First-principles data

## triclinic Li18ZnNi3Mn4C8O24F18 (space group P-1, no. 2)
DFT-r2SCAN results
harmonic heat capacity per volume at 298 K by r2SCAN: 3.25 MJ/(m³·K)